{"formula": "bare TiN(100) surface", "case": "reaction [C4H9S]* + TiI4 → I* + [C4H9S]TiI3* at a full inhibitor layer of butanethiol (bound by BuSH → C4H9S* + ½ H2; 5.6 per nm²), less one molecule per cell,, 1.78 nm² supercell, gas pressure 10 Pa", "xc": "transition-state theory on r2SCAN+rVV10", "remark": "not checked against measurements; from a constrained structure, not a true saddle; in the adsorbed product the ligand only bridges to the surface; other bonds change too; the product can fall back, so it assumes a further step that takes 1 s; the reference layer relaxed to a lower form; the top is only an upper limit; the top may be a constrained point on the way into the layer; the top of the way in, as none of the reaction's own was located; with estimated vibrations", "log10 of the net rate per site in s⁻¹, ignoring competing reactions (250 °C)": -19.9, "log10 of the net rate per site in s⁻¹, ignoring competing reactions (400 °C)": -18.5, "log10 of the net rate per site in s⁻¹, ignoring competing reactions (550 °C)": -17.6}
{"formula": "amorphous HfO2 surface with an OH density of 6.7 nm⁻²", "case": "reaction O-H* + Hf(NMe2)4 → O-Hf(NMe2)3* + HNMe2 (Hf(NMe2)4 = tetrakis(dimethylamido)hafnium) at a full inhibitor layer of dichlorodimethylsilane (bound by SiMe2Cl2 + H* → SiC2H6Cl* + HCl; 3.3 per nm²), less one molecule per cell,, 1.19 nm² supercell, gas pressure 10 Pa", "xc": "transition-state theory on optB88-vdW//r2SCAN+rVV10", "remark": "not checked against measurements; one patch of a glass that a learned potential made; the top may be a constrained point on the way into the layer; with estimated vibrations", "log10 of the net rate per site in s⁻¹, ignoring competing reactions (150 °C)": -1.5, "log10 of the net rate per site in s⁻¹, ignoring competing reactions (250 °C)": -2.5, "log10 of the net rate per site in s⁻¹, ignoring competing reactions (350 °C)": -3.1}
{"formula": "clean Ru(0001)", "case": "reaction C2F3O2* + H2 → CF3COOH + H* at a full inhibitor layer of CF3COOH (bound by CF3COOH → C2O2F3* + ½ H2; 6.3 per nm²), 1.57 nm² supercell, gas pressure 10 Pa", "xc": "transition-state theory on rev-vdW-DF2//r2SCAN+rVV10", "remark": "r2SCAN+rVV10 missed its lab check on layers' densities and losses; the loss may only thin the layer", "log10 of the net rate per site in s⁻¹, ignoring competing reactions (150 °C)": -2.6, "log10 of the net rate per site in s⁻¹, ignoring competing reactions (250 °C)": -1.7, "log10 of the net rate per site in s⁻¹, ignoring competing reactions (350 °C)": -1.0, "log10 of the net rate per site in s⁻¹, ignoring competing reactions (450 °C)": -0.6}
{"formula": "amorphous Al2O3 surface with an OH density of 7.2 nm⁻²", "case": "reaction O-[C8H11O2Si]* + MoCl5 → O-MoCl4* + [C8H11O2Si]Cl at a full inhibitor layer of trimethoxy(phenyl)silane (bound by SiPh(OMe)3 + H* → SiC8H11O2* + CH4O; 1.8 per nm²), less one molecule per cell,, 1.11 nm² supercell, gas pressure 10 Pa", "xc": "transition-state theory on r2SCAN+rVV10", "remark": "not checked against measurements; an unconfirmed saddle; one patch of a glass that a learned potential made; the slab has a lower form; with estimated vibrations", "log10 of the net rate per site in s⁻¹, ignoring competing reactions (250 °C)": 0.8, "log10 of the net rate per site in s⁻¹, ignoring competing reactions (400 °C)": 1.9, "log10 of the net rate per site in s⁻¹, ignoring competing reactions (550 °C)": 1.4}
{"formula": "clean Cu(111)", "case": "reaction HfCp(OMe)3 → Hf(C5H5)(OMe)2* + OMe* (HfCp(OMe)3 = (cyclopentadienyl)trimethoxohafnium) at a full inhibitor layer of acetic acid (bound by AcOH → C2H3O2* + ½ H2; 6.7 per nm²), 1.48 nm² supercell, gas pressure 10 Pa", "xc": "transition-state theory on r2SCAN+rVV10", "remark": "not checked against measurements; an unconfirmed saddle; the inhibitors move aside, over an unknown barrier; with estimated vibrations", "log10 of the net rate per site in s⁻¹, ignoring competing reactions (150 °C)": -21.2, "log10 of the net rate per site in s⁻¹, ignoring competing reactions (250 °C)": -17.9, "log10 of the net rate per site in s⁻¹, ignoring competing reactions (350 °C)": -16.1}
{"formula": "clean W(110)", "case": "reaction [C8H20NSi]* + HfCl4 → Cl* + [C8H20NSi]HfCl3* at a full inhibitor layer of (tert-butyl)(dimethylamino)dimethylsilane (bound by SiMe2(tBu)(NMe2) → SiC8H20N* + ½ H2; 2.0 per nm²), 1.48 nm² supercell, gas pressure 10 Pa", "xc": "transition-state theory on r2SCAN+rVV10", "remark": "not checked against measurements; an unconfirmed saddle; the product can fall back, so it assumes a further step that takes 1 s; with estimated vibrations", "log10 of the net rate per site in s⁻¹, ignoring competing reactions (150 °C)": -19.4, "log10 of the net rate per site in s⁻¹, ignoring competing reactions (250 °C)": -18.3, "log10 of the net rate per site in s⁻¹, ignoring competing reactions (350 °C)": -17.6}
{"formula": "a-SiO2 in the dried state (surface concentration of free OH: 1.4/nm²) with Si sites that are strained and exposed", "case": "reaction HfCl4 → HfCl3* + Cl*, 1.45 nm² supercell, gas pressure 10 Pa", "xc": "transition-state theory on ωB97M-V//r2SCAN+rVV10", "remark": "r2SCAN+rVV10 missed its lab check on sticking probabilities; one patch of a glass that a learned potential made; other bonds change too; the slab has a lower form; with estimated vibrations", "log10 of the net rate per site in s⁻¹, ignoring competing reactions (150 °C)": -2.1, "log10 of the net rate per site in s⁻¹, ignoring competing reactions (250 °C)": 0.7, "log10 of the net rate per site in s⁻¹, ignoring competing reactions (350 °C)": 1.5, "log10 of the net rate per site in s⁻¹, ignoring competing reactions (450 °C)": 1.3}